First-principles data

| compound | space group | system | functional | remark | surface energy per unit area [J m⁻²] |
|---|---|---|---|---|---|
| NiGeO3 | R-3, no. 148 | (0001) surface, 18.2 Å thick | CHGNet 0.3.0 (machine-learned potential) | - | 0.6 |
| Sc2PBi | R-3m | (11-20) surface, 5.7 Å film | PET-OMAD-S (machine-learned potential) | - | 1.3 |
| CsZnAs | C2/m | (010) surface, 8.3 Å film | LDA+U | doubtful: it includes the strain energy of another functional's geometry | 0.5 |
| Cd3S2Te | Imm2, no. 44 | (010) surface, 6.4 Å thick | HSE | - | 0.4 |